First-principles data

RuNiSi2 [P4/mmm, no. 123] by SevenNet-l3i5 (machine-learned potential) => E_form -0.48 eV/atom
B2 CoAl by GGA-PBE => E_form -0.52 eV/atom [experiment: formation enthalpy = -26.4 kcal/mol (CsCl type)]
BaCd2S3 [Cmmm, no. 65] by AM05 => E_form -0.97 eV/atom
GeAs2S2Te2 [Imm2] by SevenNet-l3i5 (machine-learned potential) => E_form 0.01 eV/atom
Li2TiO3 [Immm, no. 71] by GGA-PBEsol => E_form -2.73 eV/atom [experiment: Li2TiO3 (C2/c): formation enthalpy = -1670 kJ/mol]
MgMn2Te3 [P-3m1, no. 164] by GGA-PBEsol (remark: doubtful: it includes the strain energy of another functional's geometry) => E_form -0.24 eV/atom
PbSnNb2O6 [P4/mmm] by GGA-PBEsol => E_form -2.06 eV/atom
Cd6ZnS7 [I-4m2, no. 119] by MACE-MPA-0 (machine-learned potential) => E_form -0.66 eV/atom
In2Ga2As3P [P3m1, no. 156] by GGA-PBE => E_form -0.28 eV/atom
TiMoRu2N2 [P4mm, no. 99] by LDA => E_form -0.08 eV/atom
TiSi3C3Sn [P3m1] by SevenNet-l3i5 (machine-learned potential) (remark: doubtful: it includes the strain energy of another functional's geometry) => E_form 0.07 eV/atom
Cu3In4 [I4/mmm, no. 139] by PET-OMat-S (machine-learned potential) => E_form 0.05 eV/atom
NaBBr4 [Cmcm, no. 63] by r2SCAN+D3(BJ) (remark: doubtful: it includes the strain energy of another functional's geometry) => E_form -1.13 eV/atom
GaAlAsSb [P3m1, no. 156] by GGA-PBE => E_form -0.27 eV/atom
PbGeSeTe [R3m] by GGA-PBE (remark: doubtful: it includes the strain energy of another functional's geometry) => E_form -0.29 eV/atom
Pb3Zr2TiO9 [Pm, no. 6] by GGA-PBEsol => E_form -2.51 eV/atom
HfWC2 [P4/mmm, no. 123] by PET-MAD-S 1.6 (machine-learned potential) => E_form -0.46 eV/atom
MgZnO2 [P3m1, no. 156] by GGA-PBEsol => E_form -2.08 eV/atom
Hf5CO4 [R-3m] by GGA-PBEsol => E_form -2.06 eV/atom
NbReS2Se2 [P3m1, no. 156] by PBE+D3(BJ) => E_form -0.66 eV/atom
Ge3Si7 [Imm2] by r²SCAN => E_form 0.01 eV/atom
Ag5CuSn2 [Pmm2, no. 25] by GGA-PBE => E_form 0.02 eV/atom
V3FeSi4 [R3, no. 146] by MACE-MPA-0 (machine-learned potential) => E_form -0.43 eV/atom
ScInN2 [Pmmm, no. 47] by revPBE (remark: doubtful: it includes the strain energy of another functional's geometry) => E_form -0.61 eV/atom
HgZnTe2 [P-4m2, no. 115] by GGA-PBE => E_form -0.30 eV/atom
MgGeZnO3 [P3m1, no. 156] by GGA-PBEsol => E_form -1.59 eV/atom
InTe [I4/mcm] by r2SCAN+SOC => E_form -0.38 eV/atom [experiment: formation enthalpy = -17.2 kcal/mol (298 K)]
CsAgO [I4/mmm, no. 139], initial space group I-4m2 by SevenNet-l3i5 (machine-learned potential) => E_form -0.78 eV/atom
Sn3GeO8 [Pmm2, no. 25] by GGA-PBEsol (remark: doubtful: it includes the strain energy of another functional's geometry) => E_form -1.72 eV/atom
GaAlBAs3 [P6_3mc, no. 186] by LDA (remark: doubtful: it includes the strain energy of another functional's geometry) => E_form 0.16 eV/atom
Sn3SiO8 [Cmmm, no. 65] by r²SCAN (remark: doubtful: it includes the strain energy of another functional's geometry) => E_form -2.08 eV/atom
Gd5CoTl3 [P6_3/mcm, no. 193] by PBE+U => E_form -0.29 eV/atom